Within DD-PBE0 on HSE06 geometries, the carbon–tungsten complex (C_O–W_Hf) in monoclinic hafnium oxide (charge -1, spin 1/2, on the O site with 4 Hf at a mean 2.20 Å, about C1 symmetry, nucleus: O with 1 W at 2.14 Å and 3 Hf at 2.15 to 2.29 Å, 2.14 Å from the atom with the most spin) is found to have an isotropic ¹⁷O hyperfine coupling a of -4.74 MHz, an axial ¹⁷O hyperfine coupling b (A∥ = a + 2b) of -3.57 MHz, a quadrupole coupling eQVzz/h of ¹⁷O of -1.56 MHz and a net spin on the atom (in its Voronoi cell) of 0.029 electrons.